DFT results

[r2SCAN+rVV10] isolated slab with 8 metal-atom layers built from bulk P21/c HfO2 in the (-101) orientation, each face with 3 extra O in peroxide form per 35 Å² surface cell (remark: not checked against measurements): tensile (+) or compressive (−) surface stress along the cell's 5.18 Å axis = -0.95 N/m, surface stress perpendicular to the 5.18 Å cell edge (tensile positive) = 1.59 N/m, absolute shear surface stress along the 5.18 Å lattice vector = 0.00 N/m